DFT results

CaCu$_{4}$Sn$_{2}$ (space group I4/mcm), (1 0 0) facet by RPBE => adsorption energy of atomic hydrogen at the GGA-RPBE level 0.05 eV, RPBE E$_{ad}$(OH) -0.78 eV, relative adsorption energy E$_{ad}$(H) − E$_{ad}$(OH) at the RPBE level 0.84 eV
Mg$_{2}$AuZn (space group P2$_{1}$/m), (1 1 $\bar{2}$) facet by RPBE => adsorption energy of atomic hydrogen at the GGA-RPBE level 0.053 eV, RPBE E$_{ad}$(CO) -0.23 eV, relative adsorption energy E$_{ad}$(H) − E$_{ad}$(CO) at the RPBE level 0.29 eV
chalcopyrite In$_{0.5}$Ga$_{0.5}$Sb, (1 1 0) facet by RPBE => adsorption energy of atomic hydrogen at the GGA-RPBE level 0.72 eV
WC-type molybdenum mononitride, (10$\bar{1}$0) facet by RPBE => adsorption energy of atomic hydrogen at the GGA-RPBE level -0.507 eV